Computed values

lead zinc telluride (PbZn4Te5) in R-3m, No. 166, P = 3 GPa
functional: DFT-PBEsol
V/N: 23.4 Å³ per atom

Sr4Li3AgTe4F4 in I-42m, -3% uniaxial strain along [110]
functional: DFT-PBEsol
V/N: 21.2 Å³ per atom